Ba8As5H (space group No. 5) by r²SCAN => ρ 4.96 g/cc, formation energy with respect to competing phases 14 meV per atom, cohesive energy per atom 3.62 eV/atom
FePd5N (space group Cmmm) by r²SCAN => ρ 10.48 g/cc, cohesive energy per atom 4.23 eV/atom, density of states at the Fermi level 0.672 per eV per atom
MgTeO4 (space group No. 14) by r²SCAN => ρ 5.36 g/cc, formation energy with respect to competing phases -53 meV per atom, cohesive energy per atom 4.33 eV/atom
In2Te2S (space group No. 160) by r2SCAN+rVV10 => ρ 5.52 g/cc, formation energy with respect to competing phases 47 meV per atom, cohesive energy per atom 3.17 eV/atom
Ag6SbF12 (space group No. 148) by r²SCAN => ρ 5.51 g/cc, formation energy with respect to competing phases 34 meV per atom, cohesive energy per atom 3.18 eV/atom, density of states at the Fermi level 0.35 per eV per atom
PN5S3F2 (space group No. 160) by r2SCAN+rVV10 => ρ 2.29 g/cc, formation energy with respect to competing phases 510 meV per atom, cohesive energy per atom 3.72 eV/atom
Ba2AlSbS5 (space group No. 62) by r2SCAN+rVV10 => ρ 4.01 g/cc, formation energy with respect to competing phases -21 meV per atom, cohesive energy per atom 4.59 eV/atom
Sc4HfN4 (space group No. 166) by r²SCAN => ρ 5.91 g/cc, formation energy with respect to competing phases 47 meV per atom, cohesive energy per atom 6.53 eV/atom, density of states at the Fermi level 0.36 per eV per atom
MgB4 (space group No. 62) by PBEsol => ρ 2.54 g/cc, formation energy with respect to competing phases -2 meV per atom [measured: density = 2.495 g/cm³ (pycnometry)]
Sc3SiTe2 (space group No. 12) by r²SCAN => ρ 4.84 g/cc, formation energy with respect to competing phases 3 meV per atom, cohesive energy per atom 4.75 eV/atom, density of states at the Fermi level 0.43 per eV per atom
Fe2VGa (space group Fm-3m) by r²SCAN => ρ 7.93 g/cc, formation energy with respect to competing phases 18 meV per atom, cohesive energy per atom 4.37 eV/atom, density of states at the Fermi level 0.35 per eV per atom
Zr3Co8Cu (space group No. 160) by r²SCAN => ρ 8.37 g/cc, formation energy with respect to competing phases 47 meV per atom, cohesive energy per atom 5.07 eV/atom, density of states at the Fermi level 0.97 per eV per atom
Pb3Mn3(TeO6)(PO4)2 (space group No. 150) by r²SCAN => ρ 5.95 g/cc, formation energy with respect to competing phases 55 meV per atom, cohesive energy per atom 4.81 eV/atom [measured: Pb3Mn3(TeO6)(PO4)2 (trigonal): density = 6.029 g/cm³ (X-ray density)]
SrGa2Te4 (space group Cccm) by r2SCAN+rVV10 => ρ 5.33 g/cc, formation energy with respect to competing phases -20 meV per atom, cohesive energy per atom 3.45 eV/atom
Ruddlesden-Popper SrLa2Al2O7 (space group I4/mmm) by PBEsol => ρ 6.18 g/cc, formation energy with respect to competing phases 9 meV per atom
Hf4Ir7Si6 (space group No. 229) by r²SCAN => ρ 14.32 g/cc, formation energy with respect to competing phases -13 meV per atom, cohesive energy per atom 7.14 eV/atom, density of states at the Fermi level 0.20 per eV per atom